Calculated properties

crystal; space group; case; theory; remark; result; observed
Ba4Mg4Bi2SbAsH4; Pm; -; DFT-r2SCAN; doubtful; me* 0.51 m0; -
Sr2Bi2O4BrCl; Pm, #6; -; MACE-MPA-0 (machine-learned potential); -; "shear modulus (VRH average) 16.02 GPa; polycrystalline Young's modulus (Hill) 41.74 GPa; maximum phonon frequency at Γ (simulation cell) 551.2 cm⁻¹; Poisson's ratio (Voigt–Reuss–Hill average) 0.303; isotropic aggregate VP 3.200 km/s; vt (polycrystal) 1.701 km/s"; -
Cd5SSe4(100) surface; I-4m2, #119; 8.5 Å thin film; HISS; -; E_vac − E_VBM 6.61 eV; -
Zr3CoNiSi3; Amm2, #38; -; DFT-PBEsol; -; electronic density of states near the Fermi level (within about 0.4 eV) 0.712 states/eV per atom; -
TiCo2Ni3Al4; P4mm, #99; -; DFT-PBEsol; -; formation energy per atom -0.59 eV/atom; -
Ba3SrPd4Te4; C2; -; MACE-MPA-0 (machine-learned potential); -; formation energy per atom -1.19 eV/atom; -
double perovskite Ba2DyNbO6; -; Cl atom occupying an O lattice site (Cl_O), Cl doping level: 16.7%; DFT-PBEsol; -; "degree of spin polarisation around EF -77.52 %; total magnetic moment per cell 4.023 μB; max. atomic spin moment ms 4.535 μB"; -
HfNi2Si2; I4/mmm, #139; Zn atom occupying a Si lattice site (Zn_Si), 1 in every 10 substituted; DFT-r2SCAN; -; electronic density of states near the Fermi level (within about 0.4 eV) 0.571 states/eV per atom; -
InGa3P2As2; P3m1, #156; neutral vacancy on the P sublattice (V_P) (next to 1 Ga and 3 In), relative to the pure elements, supercell of 32 atoms; DFT-PBEsol; -; formation energy 2.13 eV; -
Sc4NbCo5(101) surface; P4/mmm, #123; 12.1 Å thin film; DFT-HSE06; -; total magnetic moment per atom 0.37 μ_B/atom; -
α-PbO2; -; Se atom occupying a Pb lattice site (Se_Pb), 1 in every 8 substituted; DFT-HSE06; -; "calculated widest band gap in the vicinity of the Fermi level 1.234 eV; calculated HOMO-LUMO gap 1.234 eV"; undoped PbO2 (β, P42/mnm): optical gap 1.7 eV
HfZrWIr; F-43m, #216; -; DFT-HSE06; -; calculated bandgap energy 0.00 eV; -
CsScS2(11-20) surface; R3m, #160; 9.6 Å thin film; DFT-HSE06; -; calculated min. direct gap 2.875 eV; -
BaZnGa2Al; I-4m2, #119; neutral Al self-interstitial (Al_i), 25 atoms/cell; DFT-r2SCAN; -; electronic density of states near the Fermi level (within about 0.4 eV) 0.265 states/eV per atom; -
MgP2; Pna2_1, #33; -; RS-DDH; -; calculated bandgap energy 2.11 eV; -
Ba4AsBr5(100) surface; Immm, #71; 7.3 Å thin film; DFT-PBEsol; -; surface energy per unit area 0.48 J/m^2; -